DFT results

[transition-state theory on rev-vdW-DF2//r²SCAN+rVV10] bare W(110) surface, reaction C4H7O* → C3H7* + CO* at a full inhibitor layer of butanoic acid (bound by nPrCOOH → C4H7O* + O* + ½ H2; 4.0 per nm²), surface cell area 1.48 nm² (remark: r2SCAN+rVV10 missed its lab check on layers' densities and losses; faster ways of decomposing weren't searched; the product can fall back, so it assumes a further step that takes 1 s; the products may lie far above their lowest places): lg(r_net / s⁻¹) per site, competing pathways excluded, T = 150 °C = -19.7, lg(r_net / s⁻¹) per site, competing pathways excluded, T = 250 °C = -15.9, lg(r_net / s⁻¹) per site, competing pathways excluded, T = 350 °C = -13.4, lg(r_net / s⁻¹) per site, competing pathways excluded, T = 450 °C = -11.5
[transition-state theory on optB88-vdW//r²SCAN+rVV10] amorphous SiO2 film surface with an areal OH density of 4.1/nm², reaction O-H* + Ru(cymene)(chd) → O-Ru(cymene)(chd·H)* (Ru(cymene)(chd) = (1,3-cyclohexadiene)(p-cymene)ruthenium) at a full inhibitor layer of acetic acid (bound by AcOH + OH* → C2H3O2* + H2O; 3.4 per nm²), 10 Pa gas pressure, 1.45 nm² cell (remark: not checked against measurements; a spectator ligand has slipped on or left its metal; no saddle was found; one patch of a glass that a learned potential made; the product can fall back, so it assumes a further step that takes 1 s; the products lie above the transition state; the slab has a lower form; with estimated vibrations): lg(r_net / s⁻¹) per site, competing pathways excluded, T = 150 °C = -24.8, lg(r_net / s⁻¹) per site, competing pathways excluded, T = 250 °C = -23.2, lg(r_net / s⁻¹) per site, competing pathways excluded, T = 350 °C = -22.1
[transition-state theory on optB88-vdW//r²SCAN+rVV10] a-Si3N4 with 4.3 NH2/nm² and 4.3 NH/nm², reaction [CHO2]* + Mo(CO)6 → [CHO2]Mo(CO)5* + CO at a full inhibitor layer of HCOOH (bound by HCOOH + NH2* → CHO2* + NH3; 4.3 per nm²), 10 Pa gas pressure, 1.16 nm² cell (remark: not checked against measurements; an unconfirmed saddle; its edge-sharing tetrahedra may be unusually reactive; one patch of a glass that a learned potential made; the separated products may be too high; the slab has a lower form; with estimated vibrations): lg(r_net / s⁻¹) per site, competing pathways excluded, T = 150 °C = -8.2, lg(r_net / s⁻¹) per site, competing pathways excluded, T = 250 °C = -6.6, lg(r_net / s⁻¹) per site, competing pathways excluded, T = 350 °C = -5.4
[transition-state theory on HSE06-D3(BJ)//r²SCAN+rVV10] amorphous Al2O3 with 7.2 OH per nm², reaction [C2H3O2]* + Mo(CO)6 → [C2H3O2]Mo(CO)5* + CO at a full inhibitor layer of acetic acid (bound by AcOH + OH* → C2H3O2* + H2O; 5.4 per nm²), 1.11 nm² cell, gas at 10 Pa (remark: not checked against measurements; one patch of a glass that a learned potential made; the reference layer relaxed to a lower form; the slab has a lower form; with estimated vibrations): lg(r_net / s⁻¹) per site, competing pathways excluded, T = 150 °C = -9.3, lg(r_net / s⁻¹) per site, competing pathways excluded, T = 250 °C = -7.5, lg(r_net / s⁻¹) per site, competing pathways excluded, T = 350 °C = -6.2
[transition-state theory on rev-vdW-DF2//r²SCAN+rVV10] bare Ru(0001), reaction Ru(tmm)(CO)3 → C7H5O3Ru* + H* (by C-H scission; Ru(tmm)(CO)3 = tricarbonyl(trimethylenemethane)ruthenium) at a full inhibitor layer of methanesulfonic acid (bound by MeSO3H → CH3SO3* + ½ H2; 5.7 per nm²), less one molecule per cell,, 1.57 nm² cell, gas at 10 Pa (remark: not checked against measurements; assumes that the H is carried off; the inhibitors move aside, over an unknown barrier; with estimated vibrations): lg(r_net / s⁻¹) per site, competing pathways excluded, T = 150 °C = -23.6, lg(r_net / s⁻¹) per site, competing pathways excluded, T = 250 °C = -19.3, lg(r_net / s⁻¹) per site, competing pathways excluded, T = 350 °C = -16.4